Formula, Symmetry, Case, Theory, Remark, Result
Ca4Ir, No. 221, "Au substitutional on Ir, sublattice concentration 1/8", r²SCAN+rVV10, doubtful: it includes the strain energy of another functional's geometry, energy of substitution -1.03 eV
In2V2O7, No. 12, -, B1WC, -, calculated largest Eg near the Fermi energy 2.093 eV; highest spin magnetic moment among all atomic sites 1.040 μB
Fe2Zr3Si4, -, "(010) slab, about 8 Å thick, orientation given in the ordered crystal's axes, with copper in place of the outermost iron", HSE06 hybrid DFT, -, N(E) within ~0.2 eV of EF 0.317 states/eV per atom
FeCoPt4Ni2, No. 139, "(100) face, thickness t = 9.5 Å", DFT (PBEsol), -, magnetic moment 0.95 Bohr magnetons per atom